Simulation summary

| compound | space group | case | method | remark | result |
|---|---|---|---|---|---|
| amorphous InGaZnO4 cooled from the melt at 270 K/ps | - | O atom (bonded to 1 In and 3 Ga; to 1 In and 2 Ga without the defect; 2.51 Å from the defect) at interstitial H (charge -1; as H on metal; nearest metals Ga at 1.7 Å, Zn at 1.8 Å, Zn at 2.6 Å, In at 3.0 Å and Ga at 3.1 Å) | HSE06 on r²SCAN geometries | such values missed their lab check; a learned potential made the glass; usually not the lowest form at this charge | ¹⁷O quadrupole coupling C_Q (eQV_zz/h) -2.28 MHz |
| monoclinic HfO2 | P21/c | In on Hf's site next to interstitial H, charge 0, C1 symmetry, local vibrational mode: the highest of 2, mainly a stretch of O-H | RPBE at r²SCAN's lattice | - | harmonic wavenumber ν̃ 3500 cm-1 |
| a-Si3N4 slab terminated by NH2 (4.3 nm⁻²) and NH (4.3 nm⁻²) | - | (benzene)(1,3-cyclohexadiene)ruthenium adsorbed on a full inhibitor layer of acetylacetone (enol) (bound by Hacac + NH2* → C5H7O2* + NH3; 3.4 per nm²), less one molecule per cell,, 1.16 nm² cell | transition-state theory on optB88-vdW//r²SCAN+rVV10 | not checked against measurements; one patch of a glass that a learned potential made; the slab has a lower form; with estimated vibrations | Arrhenius E_des for intact molecular desorption at 250 °C 0.75 eV; common logarithm of k_des in s⁻¹ for the molecularly adsorbed species leaving intact at 150 °C 8.9; common logarithm of k_des in s⁻¹ for the molecularly adsorbed species leaving intact at 250 °C 10.6; common logarithm of k_des in s⁻¹ for the molecularly adsorbed species leaving intact at 350 °C 11.8 |
| dried amorphous SiO2, with strained, exposed Si and 1.4 free OH per nm² | - | C atom (bonded to 2 H and 2 C; one of 2 alike) of intact adsorbed butanal, coverage 0.69 per nm² | PBEsol ΔSCF on r²SCAN+rVV10 geometries | not checked against measurements; one small patch, and a learned potential made the glass; the surface is metastable, as it has a lower form; at best metastable, as a reacted form is lower | core-level C 1s binding-energy shift (relative to C bonded to 2 H and 2 C in gaseous butanal, 1.50 and 1.52 Å from its heavy neighbours) 0.68 eV |
| Rh(111): C2H2* → 2 CH* | - | - | optB88-vdW//rev-vdW-DF2 | not checked against measurements | ΔE of reaction with adsorbates at infinite separation -0.40 eV |
| gaseous W(CO)5(NH3) | - | - | PBE0-D3(BJ) | - | shortest W-C bond in the coordination sphere of the central atom 1.971 angstrom; longest W-C bond length, centre to ligand 2.035 angstrom; distance from the central W to the ligand N atom 2.329 angstrom; q_IAO of the central W 0.23 e; Bader charge of the central W atom 1.54 e |
| pristine W(110) | - | reaction HfCp2Me2 → Hf(C5H5)2Me* + Me* (HfCp2Me2 = bis(cyclopentadienyl)dimethylhafnium) at a full inhibitor layer of 3-hexyne (bound by hexyne → C6H9* + ½ H2; 3.4 per nm²), less one molecule per cell,, 1.48 nm² cell | optB88-vdW//r²SCAN+rVV10 | not checked against measurements; from a constrained structure, not a true saddle | ΔE‡ relative to the separated reactants 2.31 eV; barrier height measured from the adsorbed state 3.25 eV; shift of the transition-state energy by the inhibitor, inhibited less uninhibited surface, each at its best site 3.87 eV |
| loss of one H atom from adsorbed CH3NHC to the Ru(0001) surface, leaving CH3NC* and H* | - | - | harmonic transition-state theory on RPBE//rev-vdW-DF2 | - | 200 °C forward rate constant, log10(k/s⁻¹) 3.1; 300 °C forward rate constant, log10(k/s⁻¹) 5.0; 400 °C forward rate constant, log10(k/s⁻¹) 6.3; base-10 logarithm of the per-site reverse rate constant in s⁻¹ at 300 °C and unit coverages 4.3 |
| α-Al2O3 | R-3c | aluminum self-interstitial (Al_i), charge -2, spin 1/2, about C3 symmetry, nucleus: Al with 3 O at 1.80 Å and 1 Al at 2.25 Å, part of the defect, 2.42 Å from the atom with the most spin | PBEsol on HSE06 geometries | the state is in doubt | ²⁷Al CQ -22.1 MHz; Voronoi atomic spin population ρ 0.297 electrons |
| Ir | Fm-3m | freestanding 0.95 nm (110) film, 7 atomic layers, 300 K, current along [1-10] | RPBE on rescaled r²SCAN geometries | not checked against measurements | ballistic conductance per unit width at E − EF = -0.2 eV 19.8 G₀/nm; ballistic conductance per unit width at E − EF = -0.1 eV 20.6 G₀/nm; ballistic conductance per unit width at E − EF = +0.1 eV 18.8 G₀/nm; ballistic conductance per unit width at E − EF = +0.2 eV 19.5 G₀/nm |
| H abstraction from adsorbed cyclo[CH2CH2CH2CH2CH2CH2] giving adsorbed cyclo[CH2CH2CH2CH2CH2CH] and adsorbed H on Si-terminated C54-TiSi2(111) | - | - | RPBE//rev-vdW-DF2 | - | energy of the activated complex relative to the reactant in the gas phase 1.96 eV |
| diamond cubic Si | Fd-3m | aluminum–carbon complex (Al_Si–C_i), charge 0, spin 1/2, about C2v symmetry, nucleus: Al with 1 C at 1.88 Å and 2 Si at 2.35 Å, part of the defect, 1.88 Å from the atom with the most spin | r²SCAN on HSE06 geometries | the isotropic part lacks core polarization | ²⁷Al isotropic hyperfine coupling constant -34.6 MHz; ²⁷Al anisotropic hyperfine constant b (A∥ = a + 2b) 0.90 MHz |
| non-crystalline In–Ga–Zn oxide with [In]:[Ga]:[Zn] = 2:2:1 | - | O atom (bonded to 3 In and 1 Zn at 1.96 to 2.19 Å), defect-free, quenched sample 3 | DFT (r2SCAN) | such values missed their lab check; a learned potential made the glass | ¹⁷O quadrupole coupling C_Q (eQV_zz/h) 2.65 MHz; EFG asymmetry parameter η 0.75 |
| pristine Mo(110) | - | reaction MoO2Cl2 → MoO2Cl* + Cl* at a full inhibitor layer of ethanethiol (bound by EtSH → C2H5S* + ½ H2; 5.9 per nm²), less one molecule per cell,, 1.54 nm² cell, gas at 10 Pa | transition-state theory on rev-vdW-DF2//r²SCAN+rVV10 | not checked against measurements; from a constrained structure, not a true saddle; the adsorbed precursor is ionized, so this holds only at about one per cell; the rate leaves out the wait in a deeper state, so may be far too fast; the top may be a constrained point on the way into the layer; with estimated vibrations | log10 of the net rate per site in s⁻¹ at 250 °C, ignoring competing reactions 4.2; log10 of the net rate per site in s⁻¹ at 400 °C, ignoring competing reactions 4.0; log10 of the net rate per site in s⁻¹ at 550 °C, ignoring competing reactions 3.5 |
| hydrogenated amorphous SiCN with 39 atomic percent hydrogen (simulated as Si36N22C28H54) | - | reaction Si-H + CH3OH → Si-OCH3 + H2 of one molecule with one Si-H bond, at one 1.49 Å bond picked as typical, with the attacked Si bonded to 1 H, 2 N and 1 C, and the leaving H to 1 Si | rev-vdW-DF2 on r²SCAN+rVV10 geometries | the same calculation in r2SCAN+rVV10 missed its lab check on reaction energies; the glass is a bond-switching model | E_products − E_reactants (free molecule and empty glass as reactants, byproduct removed to the gas phase) -0.92 eV |
| non-crystalline In–Ga–Zn oxide with [In]:[Ga]:[Zn] = 1:1:2 | - | O atom (bonded to 1 In and 3 Zn; 3.52 Å from the defect) at interstitial H (charge +1; as a hydroxyl; nearest metals Ga at 2.3 Å, Zn at 2.4 Å, Zn at 2.5 Å, Zn at 2.6 Å and In at 3.1 Å) | LAK on r²SCAN geometries | such values missed their lab check; a learned potential made the glass | ¹⁷O quadrupole coupling C_Q (eQV_zz/h) 2.17 MHz |